Simulation summary

Task: estimate the SCAN+rVV10 result for BN in F-43m.
Answer: computed largest eigenvalue gap in the neighborhood of the Fermi level 4.933 eV and computed electronic gap between occupied and empty levels 4.933 eV
In the lab, it shows a band gap of 6.4 eV (zincblende, 300 K).

Q: What does HISS+SOC give for the (0 1 0) surface plane of AgAlCdTe₃ in Cm (film thickness 6.6 Å)?
A: The computed direct gap Eg,dir is 2.053 eV.

Q: What does HSE06 give for CCuNb₂S₂ in P3m1?
A: The computed energy band gap is 0.0 eV.

Q: What does r2SCAN give for BaFe₄Se₈Sr in P4/m (remark: not the ground state)?
A: The magnetization M is 0.9 μB per atom.

Task: estimate the HSE06 result for the (1 0 0) surface plane of Al₂As₄In₃P in Imm2 (film thickness 8.3 Å).
Answer: conduction band minimum below the vacuum level 3.8 eV

Task: estimate the DD-PBE0 result for a neutral O interstitial in Cd₃O₁₂Sn₃W in R3 (calculated in a cell of 38 atoms).
Answer: computed largest eigenvalue gap in the neighborhood of the Fermi level 3.589 eV and computed electronic gap between occupied and empty levels 3.589 eV

Task: estimate the PBEsol result for a P dopant on a Se site in AuCr₂Se₄ in Fd3̄m (P doping level: 6.25%).
Answer: a-axis lattice constant 10.43 Å, doped-site bond distance d_avg, averaged over the 4 nearest neighbours 2.348 Å and relative change in volume per atom -1.239 %

Task: estimate the r2SCAN result for Cr₂TaW in Fm3̄m.
Answer: ΔHf 0.1 eV/atom

Q: What does vdW-DF give for the (0 0 1) surface plane of HgP₂ in P4₃2₁2 (film thickness 9.8 Å)?
A: The conduction band minimum below the vacuum level is 3.0 eV.

Q: What does r2SCAN give for an As dopant on a Si site in CSiZr₃ in Cmcm (As doping level: 16.7%)?
A: The a-axis lattice constant is 3.505 Å, the b is 11.19 Å, the unit-cell parameter c is 8.805 Å, the doped-site bond distance d_avg, averaged over the 8 nearest neighbours is 2.846 Å and the relative change in volume per atom is -0.012 %.

Task: estimate the HISS result for neutral antisite Te on the S sublattice in Mg₄STe₃ in Pmm2 (calculated in a cell of 32 atoms).
Answer: computed largest eigenvalue gap in the neighborhood of the Fermi level 3.191 eV and computed electronic gap between occupied and empty levels 3.191 eV

Task: estimate the HSE06 result for neutral antisite As on the Sb sublattice (site 3 of 3) in AsGa₃InSb₃ in Pmm2 (32-atom simulation cell, with respect to the elemental phases) (remark: doubtful: it includes the strain energy of another functional's geometry).
Answer: defect formation energy -0.3 eV

Q: What does r2SCAN give for the (1 0 0) surface plane of Cu₅Ni in C2/m (film thickness 7.5 Å)?
A: The surface energy γ is 1.9 J/m^2.

Q: What does HSEsol give for the (1 0 0) surface plane of AgKSe in P4/nmm (film thickness 8.9 Å)?
A: The computed direct gap Eg,dir is 1.453 eV.

Task: estimate the PBEsol result for the (100) surface of RbMnSe2 in I-4m2 (7.9 Å film).
Answer: computed energy band gap 0.0 eV

Task: estimate the HSEsol result for the (1 0 0) surface plane of Hg₂MgTe₅Zn₂ in I4̄m2 (film thickness 6.7 Å).
Answer: conduction band minimum below the vacuum level 3.8 eV

Q: What does HSE12s+SOC give for the (1 1 0) surface plane of MoTa₄W in P4/mmm (film thickness 4.5 Å)?
A: The computed energy band gap is 0.0 eV.

Q: What does rev-vdW-DF2 give for ZrGeSSe3 in P1?
A: The average volume per atom is 25 Å^3/atom.

Task: estimate the HSE06 result for a Fe dopant on a vanadium site (10-fold site) in O₇SrV₃ in Pmmn (1 of 12 replaced).
Answer: substitutional energy 4.6 eV

Task: estimate the MACE-MPA-0 (machine-learned potential) result for AlPd in P2₁3.
Answer: ΔHf -0.9 eV/atom
In the lab, AlPd (phase not stated) shows a formation enthalpy of -180 kJ/mol.

Q: What does PBEsol give for Al₂As₂Ga₃Sb₃ in I4̄m2?
A: The bulk modulus B is 59 GPa.

Task: estimate the r2SCAN+SOC result for S substituting for F (site 2 of 3) in Ba2F5 in Ibam (1 in 20).
Answer: substitutional energy -2.8 eV

Q: What does r2SCAN+SOC give for the (1 1 0) surface plane of Ba₃Pb₅ in Cmcm (film thickness 14.0 Å)?
A: The computed energy band gap is 0.0 eV.

Task: estimate the r2SCAN result for a Ga dopant on an Al site (site 1 of 3) in Al₅Ti in C2/m (1 of 30 replaced).
Answer: a-axis lattice constant 5.019 Å, b 8.481 Å, unit-cell parameter c 4.843 Å, doped-site bond distance d_avg, averaged over the 12 nearest neighbours 2.836 Å and relative change in volume per atom -0.023 %

Q: What does HSE06 give for a (110) film of Co3Pt2Al (about 8 Å thick ({110} on the underlying tetragonal axes), with Cu for the outermost Al)?
A: The E_vac − EF is 4.8 eV.

Q: What does HSE06 give for a neutral Y monovacancy (site 2 of 3) in Rh₃Y₇ in P6₃mc (calculated in a cell of 40 atoms)?
A: The DOS within ~0.4 eV of EF is 0.751 states/eV per atom.

Q: What does LAK give for Be₃Mn₄O₁₂SeSi₃ in P4̄3n (remark: not the ground state; doubtful: it includes the strain energy of another functional's geometry)?
A: The ΔHf is -2.7 eV/atom.

Q: What does AM05 give for Cu₂GeSe₂Te₂Zn in Fmm2 (remark: doubtful: it includes the strain energy of another functional's geometry)?
A: The ΔH_mix relative to Cu₂ZnGeTe₄ (I4̄2m) and Cu₂ZnGeSe₄ (I4̄2m) is 17.69 meV per atom.

Task: estimate the WC result for GaIrZr₄ in I422.
Answer: DOS within ~0.4 eV of EF 1.118 states/eV per atom

Q: What does r2SCAN give for the (0 1 0) surface plane of AuNiSr₃ in C2/m (film thickness 8.2 Å)?
A: The mean nearest-neighbour distance is 2.830 Å, the vertical distance between the film's topmost and bottommost nuclei is 7.985 Å and the min. internuclear distance is 2.221 Å.

Q: What does OFR2 give for a neutral Zn monovacancy (site 2 of 5) in GaLa₂Zn₇ in P4̄m2 (calculated in a cell of 30 atoms)?
A: The DOS within ~0.4 eV of EF is 0.589 states/eV per atom.

Task: estimate the HSE06 result for the (11-20) surface of Ti2RhNiSb2 in R3m (4.2 Å film).
Answer: max. atomic spin moment ms 0.687 μ_B